DFT results

Compound & System & Theory & Remark & Result \\
\hline
ferroelectric orthorhombic hafnium oxide & C replacing O, O site, CN = 4 (Hf), d$_{avg}$ = 2.18 Å, M = 0 μB (q = +6), 1 μB (q = +5), metastable at q = +6 & r2SCAN meta-GGA & it has rearranged away from the named sites; one charge is never the lowest (negative U); an unsure charge correction; a lower structure may be missing; this method missed its lab check & E(6+/5+) - E$_{VBM}$ 1.10 eV; E$_{CBM}$ - E(6+/5+) 3.84 eV \\
Pt_P point defect in unsupported 1L black phosphorus & - & rev-vdW-DF2 & the same atoms are lower as another defect; such values missed their lab check & E(0/-) - E$_{VBM}$ 0.62 eV; E$_{CBM}$ - E(0/-) 0.17 eV; (0/-1) charge transition level relative to the vacuum level -4.54 eV \\